DFT results

palladium (space group Fm$\bar{3}$m), C–vacancy complex, equilibrium vacancies, 1 bar CH$_4$ + 1 bar H$_2$, compound formation excluded by RPBE on rescaled r2SCAN geometries (remark: not checked against measurements; run without spin, though r2SCAN would give the crystal moments; a site further from the vacancy may bind it more) => common logarithm of the equilibrium C-to-host atom ratio in solid solution at 100 °C -27.0, common logarithm of the equilibrium C-to-host atom ratio in solid solution at 400 °C -12.3, common logarithm of the equilibrium C-to-host atom ratio in solid solution at 800 °C -5.2
metallic rhodium (space group Fm$\bar{3}$m), C$_{i}$ center, p(CH$_4$) = p(H$_2$) = 1 bar, assuming no compound formation by r2SCAN+rVV10 on rescaled r2SCAN geometries (remark: the same calculation in r2SCAN missed its lab check on heats of solution) => common logarithm of the equilibrium C-to-host atom ratio in solid solution at 100 °C -19.7, common logarithm of the equilibrium C-to-host atom ratio in solid solution at 400 °C -8.6, common logarithm of the equilibrium C-to-host atom ratio in solid solution at 800 °C -3.2
titanium monosilicide (space group Pnma), C$_{i}$ center, p(CH$_4$) = p(H$_2$) = 1 bar, assuming no compound formation by PBEsol on rescaled r2SCAN geometries (remark: not checked against measurements) => common logarithm of the equilibrium C-to-host atom ratio in solid solution at 100 °C -28.1, common logarithm of the equilibrium C-to-host atom ratio in solid solution at 400 °C -13.2, common logarithm of the equilibrium C-to-host atom ratio in solid solution at 800 °C -6.1
trinickel aluminide (space group Pm$\bar{3}$m), C$_{i}$ center, p(CH$_4$) = p(H$_2$) = 1 bar, assuming no compound formation by RPBE on rescaled r2SCAN geometries (remark: not checked against measurements; run without spin, though r2SCAN would give the crystal moments) => common logarithm of the equilibrium C-to-host atom ratio in solid solution at 100 °C -4.9